## spinel zinc gallium oxide (Fd-3m), selenium-for-zinc substitution (Se_{Zn}), 1 out of 4
HSE06 hybrid DFT results
cell parameter a: 8.434 angstrom
average nearest-neighbor distance at the 4-coordinate dopant site: 2.181 angstrom
per-atom volume change ΔV/V0: 3.555 %